Simulation summary

With r²SCAN, we obtain for rhombohedral MgInGaO4 [#160] a powder SHG coefficient of 1.13 pm/V, a largest nonlinear optical coefficient d with fundamental and second harmonic polarised in the same direction of 1.39 pm/V and a Miller coefficient of 0.059 pm/V.
Calculations on Li4Be3(PO4)3Cl sodalite with r²SCAN yield a powder SHG coefficient of 0.39 pm/V, a largest nonlinear optical coefficient d with fundamental and second harmonic polarised in the same direction of 0.53 pm/V, a n of 1.553 and a Miller coefficient of 0.138 pm/V.
Calculations on rhombohedral Sr7CaPd2O12 [#155] with r²SCAN yield a powder SHG coefficient of 0.39 pm/V, a largest nonlinear optical coefficient d with fundamental and second harmonic polarised in the same direction of 0.57 pm/V and a Miller coefficient of 0.009 pm/V.
With r²SCAN, we obtain for LiNbO3-type zinc metagermanate a powder SHG coefficient of 0.78 pm/V, a largest nonlinear optical coefficient d with fundamental and second harmonic polarised in the same direction of 1.10 pm/V and a Miller coefficient of 0.022 pm/V.
With r²SCAN, we obtain for tetragonal MgBeTe2 [#115] a powder SHG coefficient of 5.91 pm/V, a largest nonlinear optical coefficient d with fundamental and second harmonic polarised in the same direction of 8.07 pm/V and a Miller coefficient of 0.049 pm/V.
With r²SCAN, we obtain for tetragonal MgBeSn2As4 [#82] a powder SHG coefficient of 67.4 pm/V, a largest nonlinear optical coefficient d with fundamental and second harmonic polarised in the same direction of 92.1 pm/V and a Miller coefficient of 0.068 pm/V.
With r²SCAN, we obtain for tetragonal CuAlGeTe4 [#82] a powder SHG coefficient of 226 pm/V, a largest nonlinear optical coefficient d with fundamental and second harmonic polarised in the same direction of 309 pm/V and a Miller coefficient of 0.173 pm/V.
With r²SCAN, we obtain for monoclinic Cu2B2Se3S [#5] a powder SHG coefficient of 11.2 pm/V, a largest nonlinear optical coefficient d with fundamental and second harmonic polarised in the same direction of 15.8 pm/V and a Miller coefficient of 0.025 pm/V.